DFT results

| Crystal | Symmetry | Functional | Remark | Result |
|---|---|---|---|---|
| KPtBi | P-6m2 | r2SCAN, intrinsic part, bands filled at 300 K | - | σSH (r2SCAN, spin ∥ spin current) 403 ħ/e S/cm; spin Hall conductivity σSH from the r2SCAN meta-GGA 192 ħ/e S/cm |
| ditantalum boride | I4/m | r2SCAN, intrinsic part, bands filled at 300 K | - | σSH (r2SCAN, spin ∥ spin current) 96 ħ/e S/cm; spin Hall conductivity σSH from the r2SCAN meta-GGA -950 ħ/e S/cm |
| ordered Ta0.5Nb0.5C | R-3m | r2SCAN, intrinsic part, bands filled at 300 K | - | σSH (r2SCAN, spin ∥ spin current) 28 ħ/e S/cm; spin Hall conductivity σSH from the r2SCAN meta-GGA -119 ħ/e S/cm |
| Sr2HfTa3O7 | I4mm | r2SCAN, intrinsic part, bands filled at 300 K | - | σSH (r2SCAN, spin ∥ spin current) 45 ħ/e S/cm; spin Hall conductivity σSH from the r2SCAN meta-GGA 33 ħ/e S/cm |
| HfGeTe | P4/nmm | r2SCAN, intrinsic part, bands filled at 300 K | - | σSH (r2SCAN, spin ∥ spin current) 52 ħ/e S/cm; spin Hall conductivity σSH from the r2SCAN meta-GGA -290 ħ/e S/cm |
| Pt5Se4 | P21/c | r2SCAN, intrinsic part, bands filled at 300 K | - | σSH (r2SCAN, spin ∥ spin current) 170 ħ/e S/cm; spin Hall conductivity σSH from the r2SCAN meta-GGA 35 ħ/e S/cm |
| Mg2Ta3In3Bi7 | P4/nmm | r2SCAN, intrinsic part, bands filled at 300 K | two meshes differ by 22 | σSH (r2SCAN, spin ∥ spin current) 30 ħ/e S/cm |
| PbPoTe | Fmmm | r2SCAN, intrinsic part, bands filled at 300 K | - | σSH (r2SCAN, spin ∥ spin current) 240 ħ/e S/cm; spin Hall conductivity σSH from the r2SCAN meta-GGA 143 ħ/e S/cm |
| ZrSiTe | P4/nmm | r2SCAN, intrinsic part, bands filled at 300 K | - | σSH (r2SCAN, spin ∥ spin current) 22 ħ/e S/cm; spin Hall conductivity σSH from the r2SCAN meta-GGA -212 ħ/e S/cm |
| Pa2TlC | R-3m | r2SCAN, intrinsic part, bands filled at 300 K | - | σSH (r2SCAN, spin ∥ spin current) 348 ħ/e S/cm; spin Hall conductivity σSH from the r2SCAN meta-GGA -57 ħ/e S/cm |
| Pt7Al3O6 | P-3m1 | r2SCAN, intrinsic part, bands filled at 300 K | - | σSH (r2SCAN, spin ∥ spin current) 650 ħ/e S/cm; spin Hall conductivity σSH from the r2SCAN meta-GGA 569 ħ/e S/cm |
| BiNi2Te3 | P-3m1 | r2SCAN, intrinsic part, bands filled at 300 K | - | σSH (r2SCAN, spin ∥ spin current) 118 ħ/e S/cm; spin Hall conductivity σSH from the r2SCAN meta-GGA 142 ħ/e S/cm |
| NaSrTaWO6 | P4mm | r2SCAN, intrinsic part, bands filled at 300 K | - | σSH (r2SCAN, spin ∥ spin current) 62 ħ/e S/cm; spin Hall conductivity σSH from the r2SCAN meta-GGA -72 ħ/e S/cm |
| MgRu2RhIr2 | P4mm | r2SCAN, intrinsic part, bands filled at 300 K | - | σSH (r2SCAN, spin ∥ spin current) 258 ħ/e S/cm; spin Hall conductivity σSH from the r2SCAN meta-GGA 875 ħ/e S/cm |
| hafnium silicon telluride | P4/nmm | r2SCAN, intrinsic part, bands filled at 300 K | - | σSH (r2SCAN, spin ∥ spin current) 10 ħ/e S/cm; spin Hall conductivity σSH from the r2SCAN meta-GGA -234 ħ/e S/cm |
| Hf3Te | Pm-3n | r2SCAN, intrinsic part, bands filled at 300 K | - | σSH (r2SCAN, spin ∥ spin current) 0 ħ/e S/cm; spin Hall conductivity σSH from the r2SCAN meta-GGA -11 ħ/e S/cm |